{"formula": "Pd4Au3Al", "sg": "Fmmm", "xc": "r2SCAN", "atomic volume [Å³/atom]": 15.7}